{"compound": "FePt3", "space_group": "I4/mmm, no. 139", "method": "hybrid DFT (HSE06)", "calculated band gap [eV]": 0.0}
{"compound": "SrCa2P2", "space_group": "P-3m1, no. 164", "method": "hybrid DFT (HSE06)", "calculated band gap [eV]": 2.4}
{"compound": "SrAg2Al3", "space_group": "P6/mmm, no. 191", "system": "lattice parameters set to SrPd2Al3 values", "method": "hybrid DFT (HSE06)", "calculated band gap [eV]": 0.0}
{"compound": "Pb5Se7", "space_group": "C2/m, no. 12", "system": "lattice parameters set to Sn5Se7 values", "method": "SOGGA11", "calculated band gap [eV]": 0.0}
{"compound": "In2S", "space_group": "C2/m", "method": "hybrid DFT (HSE06)", "calculated band gap [eV]": 0.0}
{"compound": "silver zinc tin sulfide", "space_group": "Pc, no. 7", "method": "DFT-LDA", "calculated band gap [eV]": 0.6}
{"compound": "Ga3AlP4", "space_group": "P-43m, no. 215", "method": "CAM-B3LYP", "calculated band gap [eV]": 5.0}
{"compound": "MgZnTe2", "space_group": "P-4m2", "system": "+1.5% biaxial strain in the (100) plane, other dimensions held", "method": "DFT (PBEsol)", "calculated band gap [eV]": 1.4}
{"compound": "Ag5BrI4", "space_group": "I4/mmm, no. 139", "method": "hybrid DFT (HSE06)", "calculated band gap [eV]": 1.9}
{"compound": "Hf3ZrB2S2", "space_group": "P3m1, no. 156", "method": "hybrid DFT (HSE06)", "calculated band gap [eV]": 0.0}
{"compound": "K2BaMo2O8", "space_group": "R-3m, no. 166", "system": "[1-100] axis strained uniaxially by +1%", "method": "BEEF-vdW", "calculated band gap [eV]": 4.5}
{"compound": "GaAl6BN8", "space_group": "F-43m, no. 216", "system": "external pressure of 3 GPa", "method": "DFT (r2SCAN)", "calculated band gap [eV]": 3.8}
{"compound": "MgZn2Te3", "space_group": "P-3m1", "method": "DFT (r2SCAN)", "calculated band gap [eV]": 0.0}
{"compound": "gallium(III) arsenide", "system": "biaxially strained by +2% in the (110) plane", "method": "MGGAC", "calculated band gap [eV]": 1.6, "experimental value": "unstrained GaAs (F-43m): band gap = 1.43 eV (bulk)"}
{"compound": "MnAlF5", "space_group": "Immm, no. 71", "method": "DFT (PBEsol)", "calculated band gap [eV]": 2.4}
{"compound": "Mg3ZnO4", "space_group": "Pmmm, no. 47", "system": "biaxially strained by -1.2% in the (001) plane", "method": "r2SCANh", "calculated band gap [eV]": 4.8}